Calculated properties

Crystal; Space group; System; lab value; Functional; Remark; Result
initially bare MgO(100) after substitution of 11.4 O per nm², each by 2 F; -; 1.41 nm² cell; -; r2SCAN+rVV10; "a rebuilt layer, which a real surface needn't reach; the slab may be too thin"; vacuum potential energy step change from the unmodified surface, relative to the deep-slab potential 1.04 eV
gas-phase dissociative electron attachment e⁻ + MgH(NMe2) → Mg(NMe2)⁻ + H; -; -; -; PBE0-D3(BJ)//ωB97X-D3(BJ); not checked against measurements; thermochemical threshold at 0 K 1.63 eV
α-alumina; -; Ca_Al, charge -1, no free-carrier scattering, 1e20 defects/cm³, averaged over directions; -; PBEsol (partly with r2SCAN force constants) + T-matrix and Boltzmann transport; the same calculation in r2SCAN missed its lab check on dopants that give free carriers; κ_lat at 300 K with the defects modeled as pure mass disorder 35.7 W/m-K
step CH3OH* + Cl* → CH3O* + HCl* on Ir(111) with a preadsorbed Cl coverage of 7.8 nm⁻²; -; 1.03 nm² cell; -; RPBE//rev-vdW-DF2; "not checked against measurements; the layer rearranges into a higher form than its reference, and a lower one may exist; the search may have missed a lower arrangement of the layer"; ΔE_rxn (species adsorbed separately) 0.51 eV
gaseous CF3CHF; -; name: 1,2,2,2-tetrafluoroethyl radical; -; ωB97X-D3(BJ); -; "minimum Hirshfeld charge on a single F atom -0.09 e; highest Hirshfeld charge on any F atom -0.05 e; Hirshfeld charge summed over the atoms of the CH moiety 0.10 e; Hirshfeld atomic charge of the C with no bonds to H 0.19 e; minimum Hirshfeld spin population on any F atom 0.04; maximum Hirshfeld net spin (α − β) at any one fluorine centre 0.14"
gaseous InMe3(SMe2); -; name: (dimethyl sulfide)trimethylindium; -; PBE0-D3(BJ)//ωB97X-D3(BJ); not checked against measurements; "IP_vert 8.20 eV; IE_ad 7.26 eV"
α-cristobalite SiO2(101) surface with a coverage of 4.9 F/nm²; -; etch step (*O)3SiF + CHF3(g) → (*O)2SiF2 + *OCHF2 (CHF3 breaking the Si-O back bond), 1.63 nm² cell; -; RPBE//r2SCAN+rVV10; not checked against measurements; "reactant adsorption energy (negative if bound) 0.13 eV; product energy relative to the separated reactants 1.58 eV; relative energy of the product at the best site found (separated reactants as zero) 1.36 eV"
gaseous Hf(NMe2)3(OCH2CF3); -; -; -; PBE0-D3(BJ); -; "dipole moment 1.82 D; HOMO energy level -6.10 eV; calculated ΔE_HOMO-LUMO 5.77 eV; zero-point energy (ZPE) 764.0 kJ/mol; standard molar entropy S°_m(298 K) 669 J/(mol K); harmonic wavenumber of the most intense infrared absorption 2970 1/cm"
pristine molybdenum (110) substrate; -; Cl atom (bonded to Si, and to Mo of the surface) of intact adsorbed SiMe3Cl, coverage 0.89 per nm²; -; PBEsol ΔSCF on r2SCAN+rVV10 geometries; "its lab check passed, but had no case like this; at best metastable, as a reacted form is lower"; binding energy of the Cl 2p3/2 photoemission line (zero at the Fermi level, calibrated using one measured line) 200.00 eV
amorphous In-Ga-Zn oxide (In:Ga:Zn = 3:1:1); -; "O atom (bonded to 3 In; 2.90 Å from the defect) at an O vacancy (charge 0; the missing O was bonded to 2 In, 1 Ga and 1 Zn; nearest metals In at 1.4 Å, Ga at 1.7 Å, Zn at 2.5 Å, In at 2.5 Å and In at 3.7 Å)"; -; LAK on r2SCAN geometries; "such values missed their lab check; a learned potential made the glass"; ¹⁷O quadrupole coupling constant (C_Q) 4.89 MHz
pristine ruthenium (0001) substrate; -; "C atom (in CO; bonded to O, and to 3 Ru of the surface; one of 2 alike) of reacted Cr(CO)6 (split into C4CrO4 (on Ru) and 2 × CO (on Ru)), coverage 0.99 per nm²"; -; PBEsol ΔSCF on r2SCAN+rVV10 geometries; "its lab check passed, but had no case like this; other products may be lower"; binding energy of the C 1s photoemission line (zero at the Fermi level, calibrated using one measured line) 285.18 eV
gas-phase ion-pair formation e⁻ + Mg(vinyl)Cl → MgCl⁻ + C2H3⁺ + e⁻; -; -; -; CCSD(T)//ωB97X-D3(BJ); not checked against measurements; thermochemical threshold at 0 K 10.11 eV
MoBr⁻ formation by gas-phase elimination of atomic Cl from MoClBr⁻; -; -; -; ωB97M-V//ωB97X-D3(BJ); not checked against measurements; 0 K dissociation energy 5.13 eV
a-SiO2 with OH:Si = 1:6 (Si36O75H6 cell); -; one CO2 molecule, at one cell's bottleneck, in a ring of 10 Si and 10 O atoms, centred 2.44 Å from the nearest atom of the undisturbed glass, closest contact C to O 2.59 Å; -; rev-vdW-DF2 on r2SCAN+rVV10 geometries; "not checked against measurements; the glass is a bond-switching model"; "permeation activation energy EP (maximum along the most favorable pathway through the glass, measured from the free gas) 0.44 eV; overall diffusion barrier along the optimal minimum-energy path (MEP) through the glass, referenced to the lowest-energy site 0.88 eV"
Sc/Nb co-substituted Pca2₁ ZrO2 (Sc on 12.5% of cation sites, Nb on 12.5% of cation sites); -; stress-free, one quasi-random Zr24Sc4Nb4O64 cell, uniform polarization reversal with oxygen crossing the cation planes, through Pbcm; -; LDA; not checked against measurements; "polarization switching barrier 119.5 meV per formula unit; energy of the switched state referenced to the as-built state, dopants staying on the same sites 0.6 meV per formula unit; half the switched polarization along c 66.0 μC/cm²"
dissociation of adsorbed O2 into 2 adsorbed O atoms on Rh(111) at an O precoverage of 11.9 nm⁻²; -; 1.01 nm² cell; -; optB88-vdW//rev-vdW-DF2; "the same calculation in rev-vdW-DF2 missed its lab check on clean surfaces' barriers; any barrier to entering the layer is left out"; TS energy vs. gas-phase reactant 0.02 eV
aqueous cleavage of the Si-O bond of SiF3-OGe(OH)3 (a cluster model of SiGe's oxide) by water (helped by H3PO4); -; 3 further explicit waters, etchant at 1 mol/L, associative path; -; PBE0-D3(BJ)/SMD//B3LYP-D4; this method missed its lab check; "Gibbs free energy of the third intermediate (adduct) relative to the separated reactants at 25 °C 23.4 kJ/mol; ΔG(TS4) vs. separated reactants (H transfer, 25 °C) 26.9 kJ/mol; relative Gibbs energy of intermediate 4 (adduct, 25 °C, separated reactants taken as zero) 15.8 kJ/mol; G_rel of the 5th intermediate (adduct, T = 25 °C, referenced to separated reactants) 27.9 kJ/mol; ΔGPC relative to isolated reactants (T = 25 °C) 26.4 kJ/mol"
amorphous InGaZnO4; -; "O atom (bonded to 2 In, 1 Ga and 1 Zn; 3.46 Å from the defect) at an O vacancy holding one H (charge -1; as H on metal; the missing O was bonded to 2 In, 1 Ga and 1 Zn; nearest metals In at 1.6 Å, In at 2.0 Å, Zn at 2.2 Å, Ga at 3.3 Å and Ga at 3.4 Å)"; -; LAK on r2SCAN geometries; "such values missed their lab check; a learned potential made the glass; metals trap two of the electrons, and in HSE06 such forms are almost never as stable as charge +1"; ¹⁷O quadrupole coupling constant (C_Q) -2.21 MHz
amorphous In-Ga-Zn oxide (In:Ga:Zn = 3:2:1); -; O atom (bonded to 1 In, 2 Ga and 1 Zn at 1.95 to 2.31 Å), defect-free, quenched sample 2; -; LAK on r2SCAN geometries; "such values missed their lab check; a learned potential made the glass"; ¹⁷O quadrupole coupling constant (C_Q) 3.03 MHz
1,3-dimethylimidazol-2-ylidene adsorbed on β-Si3N4(0001) with 6.0 NH2 and 6.0 NH per nm²; -; coverage 0.67 per nm², intact; -; rev-vdW-DF2//r2SCAN+rVV10; not checked against measurements; adsorption energy E_ads (negative = exothermic) -0.55 eV
wurtzite-phase Ga0.67Sc0.33N (0001) layer between two grounded Ta-terminated TaN (111) contacts; -; 8 cation planes thick, ordered alloy with zigzag chains of the rarer cation, rock-salt TaN strained to fit the film, single domain, at the interface that the polarization points toward; -; r2SCAN+rVV10; "not checked against measurements; the electrode is strained by up to 6.5%; an interface reacted; the film reconstructed here"; "area-normalised count of contacts from film nitrogen to electrode tantalum 31.7 per nm²; minimum distance between N in the film and Ta in the electrode 1.99 Å; average N(film)–Ta(electrode) bond length 2.17 Å; area-normalised count of contacts from film gallium to electrode tantalum 7.0 per nm²; minimum distance between Ga in the film and Ta in the electrode 2.87 Å; average Ga(film)–Ta(electrode) bond length 3.11 Å"
bare NiAl(110); -; "surface Ni atom (bonded to 6 Al and 4 Ni, and to S of the adsorbate; 0.1 Å above the adsorbate-free surface's top heavy atom) beside intact adsorbed BuSH, coverage 1.08 per nm²"; -; r2SCAN on r2SCAN+rVV10 geometries; -; "ground-state q_Bader(Ni) -1.20 e; final-state Bader charge of Ni, including the core-hole charge -0.46 e"
palladium silicide (10-10); P-62m; outer planes as cut: Si/Pd/Pd/Si at depths of 0.0/0.3/1.5/1.9 Å; Pd2Si (P-62m): work function 5.1 eV; optB88-vdW//rev-vdW-DF2; not checked against measurements; work function φ 4.94 eV
SiO2 on Si0.75Ge0.25(001) with the in-plane lattice parameter of the Si0.75Ge0.25 fixed to that of Si; -; Si dangling bond (backed by two Si and one Ge, a model of the Pb1 centre) near the interface, 1.0 Å into the Si0.75Ge0.25 from interface 1, total charge 0, reaction: Si• + HF → Si-F + H; -; r2SCAN+rVV10; "one path at one site in one model; a route with other bond changes is lower; an end point may not be fully relaxed; more than one step, with one saddle converged; not checked against measurements"; reverse barrier 1.12 eV